Computed values

PBE+D3(BJ) predicts that BiSbS₂I₂ (#31) has a bulk modulus B of 22 GPa.

optB88-vdW predicts that cubic strontium stannate has a bulk modulus B of 135 GPa.